reconstructed m-HfO$_2$(001) (initially bare) with 2.8 per nm² of O→2 F substitutions, recoil ejection of HfF2 from the surface, HfF$_2$ kicked as a unit along the outward surface normal, shared ligands included, bound by 4 Hf-O and 2 F-Hf bonds, Hf 1.21 Å below the topmost atom, 1.06 nm² supercell, T = 0 K
functional: PBEsol on r2SCAN geometries
remark: not checked against measurements; may be of another electronic state than r2SCAN's
energy required to fully detach neutral HfF$_2$ without re-optimisation of either fragment: 17.28 eV

chlorine-terminated silicon (111) surface (one Cl per topmost atom) after replacing 7.8 chlorine atoms per square nanometer with fluorine, recoil ejection of F from the surface, T = 0 K, cell area A = 1.15 nm², outward recoil ⊥ surface, outermost F bound to 1 surface Si
functional: PBEsol on r2SCAN geometries
remark: the same calculation in r2SCAN missed its lab check on differences between elements' cohesive energies
ΔE for removal of neutral F to infinity (all atoms frozen): 6.10 eV

Br/Al(111) at a coverage of 3.6 atoms/nm², recoil ejection of AlBr from the surface, kick along the outward normal to the group AlBr as a whole with ligands that it shared with its neighbours, which has 9 Al-Al and 1 Br-Al bonds to the surface and whose Al lies 2.66 Å below the highest atom, 0.83 nm² cell at 0 K
functional: r2SCAN+rVV10 on r2SCAN geometries
remark: the same calculation in r2SCAN missed its lab check on differences between elements' cohesive energies
energy required to fully detach neutral AlBr without re-optimisation of either fragment: 3.02 eV